r2SCAN predicts that BaPd6Al12 [R-3m] has an Im ε_inter at ħω = 3 eV of 15 and an Im ε_inter at ħω = 5 eV of 6.0. r2SCAN predicts that Ta5Nb [Cmmm] has an Im ε_inter at ħω = 0.5 eV of 13, an Im ε_inter at ħω = 0.75 eV of 6.1, an Im ε_inter at ħω = 1 eV of 6.3, an Im ε_inter at ħω = 1.25 eV of 7.5, an Im ε_inter at ħω = 1.5 eV of 7.5 and an Im ε_inter at ħω = 2 eV of 6.5. r2SCAN predicts that Zr5SiBi3 [P63/mcm] has an Im ε_inter at ħω = 3 eV of 15 and an Im ε_inter at ħω = 5 eV of 13. r2SCAN gives ScRhIrSn [I-4m2] an Im ε_inter at ħω = 0.5 eV of 9.5, an Im ε_inter at ħω = 0.75 eV of 10, an Im ε_inter at ħω = 1 eV of 16, an Im ε_inter at ħω = 1.25 eV of 15, an Im ε_inter at ħω = 1.5 eV of 15 and an Im ε_inter at ħω = 2 eV of 18. r2SCAN predicts that TiTaNb2Mo [P21/m] has an Im ε_inter at ħω = 3 eV of 20 and an Im ε_inter at ħω = 5 eV of 16. r2SCAN predicts that NiIr2Ge3 [R-3c] has an Im ε_inter at ħω = 3 eV of 9.4 and an Im ε_inter at ħω = 5 eV of 13. r2SCAN+rVV10 predicts that Ba11Sb10 [Immm] has an Im ε_inter at ħω = 3 eV of 12 and an Im ε_inter at ħω = 5 eV of 6.8. r2SCAN gives Ba2AuSn3 [Fmmm] an Im ε_inter at ħω = 3 eV of 13 and an Im ε_inter at ħω = 5 eV of 5.9. r2SCAN gives NiRhGe2 [Pmn21] an Im ε_inter at ħω = 0.5 eV of 11, an Im ε_inter at ħω = 0.75 eV of 14, an Im ε_inter at ħω = 1 eV of 25, an Im ε_inter at ħω = 1.25 eV of 27, an Im ε_inter at ħω = 1.5 eV of 24 and an Im ε_inter at ħω = 2 eV of 23. r2SCAN gives LuRh4B4 [P42/nmc] an Im ε_inter at ħω = 0.5 eV of 54, an Im ε_inter at ħω = 0.75 eV of 39, an Im ε_inter at ħω = 1 eV of 25, an Im ε_inter at ħω = 1.25 eV of 25, an Im ε_inter at ħω = 1.5 eV of 27 and an Im ε_inter at ħω = 2 eV of 20. r2SCAN+rVV10 gives Bi10Se3 [R-3m] an Im ε_inter at ħω = 0.5 eV of 44, an Im ε_inter at ħω = 0.75 eV of 31, an Im ε_inter at ħω = 1 eV of 29, an Im ε_inter at ħω = 1.25 eV of 28, an Im ε_inter at ħω = 1.5 eV of 31 and an Im ε_inter at ħω = 2 eV of 37. r2SCAN predicts that CaZnAl [Imm2] has an Im ε_inter at ħω = 3 eV of 10 and an Im ε_inter at ħω = 5 eV of 4.5. r2SCAN gives GdPdCd [P-62m] an Im ε_inter at ħω = 3 eV of 10 and an Im ε_inter at ħω = 5 eV of 6.8. r2SCAN predicts that TaNbMn [I4mm] has an Im ε_inter at ħω = 3 eV of 24 and an Im ε_inter at ħω = 5 eV of 16. r2SCAN+U predicts that EuMn2O3 [P-3m1] has an Im ε_inter at ħω = 0.5 eV of 9.6, an Im ε_inter at ħω = 0.75 eV of 5.2, an Im ε_inter at ħω = 1 eV of 3.4, an Im ε_inter at ħω = 1.25 eV of 2.7, an Im ε_inter at ħω = 1.5 eV of 2.1 and an Im ε_inter at ħω = 2 eV of 1.1. r2SCAN gives ScZr8 [I4/mmm] an Im ε_inter at ħω = 0.5 eV of 54, an Im ε_inter at ħω = 0.75 eV of 36, an Im ε_inter at ħω = 1 eV of 37, an Im ε_inter at ħω = 1.25 eV of 30, an Im ε_inter at ħω = 1.5 eV of 24 and an Im ε_inter at ħω = 2 eV of 17. r2SCAN predicts that La2NiN3 [Immm] has an Im ε_inter at ħω = 3 eV of 5.2 and an Im ε_inter at ħω = 5 eV of 6.1. r2SCAN gives TiIn2 [Cmmm] an Im ε_inter at ħω = 3 eV of 18 and an Im ε_inter at ħω = 5 eV of 11. r2SCAN gives Ti4SiC2 [Cmcm] an Im ε_inter at ħω = 0.5 eV of 49, an Im ε_inter at ħω = 0.75 eV of 35, an Im ε_inter at ħω = 1 eV of 26, an Im ε_inter at ħω = 1.25 eV of 20, an Im ε_inter at ħω = 1.5 eV of 16 and an Im ε_inter at ħω = 2 eV of 16. r2SCAN gives Hf2TiRh3 [P-3m1] an Im ε_inter at ħω = 3 eV of 12 and an Im ε_inter at ħω = 5 eV of 13. r2SCAN gives LaSc2Zr [P4/mmm] an Im ε_inter at ħω = 0.5 eV of 79, an Im ε_inter at ħω = 0.75 eV of 56, an Im ε_inter at ħω = 1 eV of 39, an Im ε_inter at ħω = 1.25 eV of 29, an Im ε_inter at ħω = 1.5 eV of 28 and an Im ε_inter at ħω = 2 eV of 22. r2SCAN predicts that HfRh5Zn2 [I4/mmm] has an Im ε_inter at ħω = 0.5 eV of 63, an Im ε_inter at ħω = 0.75 eV of 53, an Im ε_inter at ħω = 1 eV of 49, an Im ε_inter at ħω = 1.25 eV of 45, an Im ε_inter at ħω = 1.5 eV of 41 and an Im ε_inter at ħω = 2 eV of 33. r2SCAN predicts that Ba2RhO4 [I4/mmm] has an Im ε_inter at ħω = 3 eV of 1.8 and an Im ε_inter at ħω = 5 eV of 5.2. r2SCAN gives Hf6GeSb2 [P-62m] an Im ε_inter at ħω = 0.5 eV of 35, an Im ε_inter at ħω = 0.75 eV of 37, an Im ε_inter at ħω = 1 eV of 31, an Im ε_inter at ħω = 1.25 eV of 29, an Im ε_inter at ħω = 1.5 eV of 35 and an Im ε_inter at ħω = 2 eV of 30. r2SCAN predicts that ZnGa4Al7 [P-3m1] has an Im ε_inter at ħω = 0.5 eV of 243, an Im ε_inter at ħω = 0.75 eV of 98, an Im ε_inter at ħω = 1 eV of 53, an Im ε_inter at ħω = 1.25 eV of 46, an Im ε_inter at ħω = 1.5 eV of 39 and an Im ε_inter at ħω = 2 eV of 22. r2SCAN predicts that ordered YAs0.2P0.8 [Immm] has an Im ε_inter at ħω = 3 eV of 9.0 and an Im ε_inter at ħω = 5 eV of 8.7. r2SCAN predicts that Ca6Pt5 [Immm] has an Im ε_inter at ħω = 3 eV of 5.1 and an Im ε_inter at ħω = 5 eV of 4.3. r2SCAN gives Zr2Rh3Si4 [Cmce] an Im ε_inter at ħω = 3 eV of 11 and an Im ε_inter at ħω = 5 eV of 11. r2SCAN gives MoMnGaC [P63mc] an Im ε_inter at ħω = 0.5 eV of 9.6, an Im ε_inter at ħω = 0.75 eV of 35, an Im ε_inter at ħω = 1 eV of 47, an Im ε_inter at ħω = 1.25 eV of 29, an Im ε_inter at ħω = 1.5 eV of 27 and an Im ε_inter at ħω = 2 eV of 23. r2SCAN predicts that Sc3Ag2Sn4 [C2/m] has an Im ε_inter at ħω = 0.5 eV of 48, an Im ε_inter at ħω = 0.75 eV of 39, an Im ε_inter at ħω = 1 eV of 31, an Im ε_inter at ħω = 1.25 eV of 23, an Im ε_inter at ħω = 1.5 eV of 27 and an Im ε_inter at ħω = 2 eV of 24. r2SCAN gives Ta5CrFe4 [P4/mmm] an Im ε_inter at ħω = 0.5 eV of 72, an Im ε_inter at ħω = 0.75 eV of 33, an Im ε_inter at ħω = 1 eV of 28, an Im ε_inter at ħω = 1.25 eV of 31, an Im ε_inter at ħω = 1.5 eV of 29 and an Im ε_inter at ħω = 2 eV of 28. r2SCAN predicts that Sc5S6 [C2/m] has an Im ε_inter at ħω = 0.5 eV of 4.7, an Im ε_inter at ħω = 0.75 eV of 23, an Im ε_inter at ħω = 1 eV of 8.0, an Im ε_inter at ħω = 1.25 eV of 3.4, an Im ε_inter at ħω = 1.5 eV of 2.0 and an Im ε_inter at ħω = 2 eV of 1.1.